Crystal  System  Functional  Bader charge of Ru (ground state) [e]  Bader charge of Ru (with the core hole, counting its charge) [e]
bare RuAl(110)  surface Ru atom (bonded to 6 Al and 4 Ru, and to Ti of the adsorbate; 0.1 Å below the adsorbate-free surface's top heavy atom) beside intact adsorbed Ti(OMe)4, coverage 1.00 per nm²  r²SCAN on r²SCAN+rVV10 geometries  -1.88  -1.78